{"formula": "sodium scandium silver chloride NaScAg2Cl6", "sg": "No. 146", "case": "at 6 GPa", "xc": "HSE06", "unit-cell edge length a [Å]": 6.627, "cell parameter along the c axis [Å]": 16.77, "density [g/cc]": 3.878, "avg. NN distance rNN [Å]": 2.476}
{"formula": "potassium ruthenium bismuth oxide KRuBi2O6", "sg": "No. 146", "xc": "AM05", "remark": "doubtful: it includes the strain energy of another functional's geometry", "enthalpy of formation [eV per atom]": -1.2}
{"formula": "C6H10S2", "sg": "No. 14", "xc": "LDA", "directionally averaged hole effective mass (harmonic mean) [m_e]": 1.450}
{"formula": "CaBeAsH", "sg": "No. 156", "case": "on the lattice of CaBePH", "xc": "r2SCAN+SOC", "directionally averaged hole effective mass (harmonic mean) [m_e]": 0.446}
{"formula": "SbGa3Se6", "sg": "No. 11", "case": "on the lattice of SbAs3Se6", "xc": "r2SCAN+D3(BJ)", "directionally averaged hole effective mass (harmonic mean) [m_e]": 0.983}
{"formula": "Pb3CdS2Se2", "sg": "No. 160", "xc": "HSE06", "calculated min. direct gap [eV]": 1.028}
{"formula": "barium chromium niobium oxide Ba2CrNbO6", "sg": "No. 225", "case": "+1.6% uniaxial strain along [111]", "xc": "WC", "remark": "not the ground state", "largest local magnetic moment (spin contribution) [μB]": 2.541, "magneto-crystalline anisotropy energy per atom (positive values indicate an easy axis) [meV per atom]": -0.003, "E_MCA/V (easy axis positive) [MJ/m³]": -0.037, "orbital magnetic moment of the most magnetic element [μB]": -0.042, "strain energy per atom [meV per atom]": 2.628, "uniaxial normal stress (compression negative) [GPa]": 4.225}
{"formula": "Cd2Zn2STe3", "sg": "No. 160", "xc": "PET-OMAD-S (machine-learned potential)", "K0 [GPa]": 46}
{"formula": "Pt2Pd8MgInGe2", "sg": "No. 139", "case": "+3.6% biaxial strain in the (001) plane", "xc": "r2SCAN", "lattice strain Δd/d0 of the (001) planes [%]": -4.509}
{"formula": "hafnium titanium tin sulfide HfTiSnS6", "sg": "No. 148", "case": "R-3 order with 100% unlike pairs", "xc": "r2SCAN+D3(BJ)", "directionally averaged hole effective mass (harmonic mean) [m_e]": 0.763, "E − E(R3 ordering) [meV per atom]": 0.140}
{"formula": "Li6PO5I", "sg": "No. 216", "case": "+3% biaxial strain in the (001) plane, other dimensions held", "xc": "MS0", "remark": "doubtful", "directionally averaged hole effective mass (harmonic mean) [m_e]": 3.555}
{"formula": "Mg2CdY3Cu3", "sg": "Amm2", "case": "-1.5% biaxial strain in the (001) plane", "xc": "r2SCAN", "maximum distance from Y to its first-shell neighbors [Å]": 3.356, "lattice strain Δd/d0 of the (001) planes [%]": 1.515}
{"formula": "Ba-Sr-Hg compound BaSr2Hg4", "sg": "No. 71", "xc": "HSE06", "calculated bandgap [eV]": 0.0}
{"formula": "W5S8", "sg": "C2/m", "xc": "r2SCAN", "average first-shell bond length around the S site [Å]": 2.461}
{"formula": "Rb2HfClBr5", "sg": "No. 107", "xc": "PBEsol", "remark": "without LO-TO splitting", "highest phonon wavenumber at q = 0 (without LO–TO splitting) [cm-1]": 293}
{"formula": "Na2AgTl3S6", "sg": "C2/m", "case": "+2.25% biaxial strain in the (001) plane, other dimensions held", "xc": "SCAN+rVV10", "calculated min. direct gap [eV]": 0.447}
{"formula": "Sn3Si5", "sg": "Pmm2", "case": "on the lattice of Ge3Si5", "xc": "r2SCAN", "average DOS within approximately ±0.2 eV of the Fermi level [states/eV per atom]": 0.057}
{"formula": "LaPtGaSi", "sg": "Cmcm", "xc": "LDA", "mean atomic volume [Å3/atom]": 20}
{"formula": "Ba-Al compound Ba4Al", "sg": "No. 87", "case": "on the lattice of Ba4Ga", "xc": "PBEsol", "K0 [GPa]": 13}
{"formula": "Nb2TaIrO8", "sg": "Imm2", "xc": "HSE06", "average DOS within approximately ±0.4 eV of the Fermi level [states/eV per atom]": 0.167}
{"formula": "vanadium titanium tantalum oxide VTiTaO6", "sg": "No. 102", "xc": "PET-OMat-S (machine-learned potential)", "mean atomic volume [Å3/atom]": 11}
{"formula": "barium strontium zirconium oxide Ba2SrZr3O9", "sg": "No. 25", "xc": "SCAN", "directionally averaged hole effective mass (harmonic mean) [m_e]": 1.427}
{"formula": "Sr2GaO3Br", "sg": "No. 129", "case": "at 9 GPa", "xc": "r2SCAN", "calculated min. direct gap [eV]": 3.963}
{"formula": "Li2SrSe2", "sg": "P-3m1", "xc": "WC", "directionally averaged hole effective mass (harmonic mean) [m_e]": 0.503, "isotropic shear modulus μ (Hill approximation) [GPa]": 26.95, "isotropic Young's modulus in the Voigt–Reuss–Hill (VRH) scheme [GPa]": 65.77, "C11 [GPa]": 71.75, "C12 [GPa]": 19.05}